DFT (PBEsol) gives AgRbSiCl6 (P312) a calculated direct band gap of 2.588 eV.

hybrid DFT (HSE06) predicts that CdZrF6 (cadmium hexafluorozirconate) (P-31c) (biaxially strained by -0.5% in the (0001) plane) has a calculated band gap Eg of 8.09 eV.

DFT (r2SCAN) predicts that Ge5Si10C (P3m1) (biaxially strained by -1% in the (0001) plane) has a cell volume per atom of 19.4 Å3/atom.

SevenNet-l3i5 (machine-learned potential) gives Al2Cr3HfC2 (P3m1) a ΔEf of -0.26 eV per atom.

r2SCAN+rVV10 predicts that Sn4HgSeTe4 (I4mm) has an electronic density of states near the Fermi level (within about 0.2 eV) of 0.256 states/eV per atom.

DFT (r2SCAN) gives Sc4SbTe3S (Cm) a cell volume per atom of 26.1 Å3/atom.

hybrid DFT (HSE06) gives InZr2N MAX phase (+1% axial strain in the [0001] direction) an electronic density of states near the Fermi level (within about 0.2 eV) of 0.339 states/eV per atom, an energy relative to the unstrained structure of 0.919 meV per atom and a stress along the uniaxial loading direction (positive for tension) of 1.633 GPa.

DFT (r2SCAN) gives InSe (indium(II) selenide) (I4/mmm) (biaxially strained by -2% in the (110) plane) a cell volume per atom of 24.3 Å3/atom.